| Compound | Symmetry | Theory | Result |
|---|---|---|---|
| NbRhZn | P63/mmc | DFT (r2SCAN) | bare conduction-electron plasma energy E_p 5.80 eV; minimum Drude plasma frequency over polarization directions 5.24 eV; lowest plasmon energy 14.37 eV; solar absorptance of an opaque sample 37 %; luminous transmittance T_lum for a 10 nm thin film 14 %; spectral width of the indefinite-permittivity range 0.00 eV |
| SnZnMg2 | No. 123 | DFT (r2SCAN) | bare conduction-electron plasma energy E_p 8.23 eV; minimum Drude plasma frequency over polarization directions 7.74 eV; lowest plasmon energy 12.71 eV; plasmonic quality factor −ε_1/ε_2 at 633 nm 0.52; solar absorptance of an opaque sample 24 %; luminous transmittance T_lum for a 10 nm thin film 11 % |
| PtBa2O4 | No. 139 | DFT (r2SCAN) | bare conduction-electron plasma energy E_p 2.86 eV; minimum Drude plasma frequency over polarization directions 0.33 eV; lowest plasmon energy 2.45 eV; onset of interband transitions 1.09 eV; width of the transparent region above the plasmon frequency 0.00 eV; solar absorptance of an opaque sample 71 % |
| SnInZn2Rh4 | No. 123 | DFT (r2SCAN) | bare conduction-electron plasma energy E_p 4.73 eV; lowest plasmon energy 13.44 eV; solar absorptance of an opaque sample 46 %; luminous transmittance T_lum for a 10 nm thin film 24 %; spectral width of the indefinite-permittivity range 0.00 eV; interband ε_2 averaged over 800–2500 nm 20 |
| Bi5O2S5 | No. 12 | DFT (r2SCAN) | bare conduction-electron plasma energy E_p 1.78 eV; minimum Drude plasma frequency over polarization directions 1.48 eV; lowest plasmon energy 17.94 eV; solar absorptance of an opaque sample 63 %; luminous transmittance T_lum for a 10 nm thin film 34 %; spectral width of the indefinite-permittivity range 0.00 eV |
| In3Cu2PtLa3 | No. 189 | DFT (r2SCAN) | bare conduction-electron plasma energy E_p 2.89 eV; minimum Drude plasma frequency over polarization directions 2.61 eV; lowest plasmon energy 11.98 eV; solar absorptance of an opaque sample 44 %; luminous transmittance T_lum for a 10 nm thin film 21 %; spectral width of the indefinite-permittivity range 0.00 eV |
| CuAu2Si | No. 44 | DFT (r2SCAN) | bare conduction-electron plasma energy E_p 5.25 eV; minimum Drude plasma frequency over polarization directions 4.42 eV; plasmonic quality factor −ε_1/ε_2 at 633 nm 0.14; solar absorptance of an opaque sample 35 %; luminous transmittance T_lum for a 10 nm thin film 20 %; spectral width of the indefinite-permittivity range 0.00 eV |
| Mg2TiZn3 | P4/mmm | DFT (r2SCAN) | bare conduction-electron plasma energy E_p 4.50 eV; minimum Drude plasma frequency over polarization directions 3.57 eV; lowest plasmon energy 13.76 eV; plasmonic quality factor −ε_1/ε_2 at 633 nm 0.19; solar absorptance of an opaque sample 35 %; luminous transmittance T_lum for a 10 nm thin film 19 % |